Ru-Rh-Pt compound Ru₇Rh₂Pt₅ (space group P3m1), +1.6% biaxial strain in the (10-10) plane; DFT-r2SCAN; electronic DOS in a window of about ±0.4 eV centered on the Fermi energy: 1.179 states/eV per atom; E(ε) − E(0): 10.78 meV per atom; mean in-plane stress (negative in compression): 7.420 GPa